Compound  System  Method  Remark  Mean bond length of Zr [Å]  Shortest bond of Zr [Å]  Effective coordination number of Zr  Largest displacement of Zr from its ideal site [Å]  Largest displacement of O from its ideal site [Å]
(La, Na) co-doped BaZrO3 perovskite (1 La and 1 Na on Ba sites per 8 f.u.)  lowest arrangement found, stress-free, space group P-4m2  r2SCAN+rVV10  not checked against measurements  2.100  2.084  6  0.03  0.34